PBE0-D3(BJ) gives the gas-phase reaction MoCl5I → MoCl5 + I a d_reactant(Mo-I), leaving ligand of 2.654 Å, a total Wiberg-Mayer bond order to the leaving ligand of 1.07, a relaxed force constant of the dissociating bond of 130 N/m, a Bader fragment charge of the leaving ligand before dissociation of -0.18 e and an unrelaxed electronic dissociation energy of 134 kJ mol⁻¹.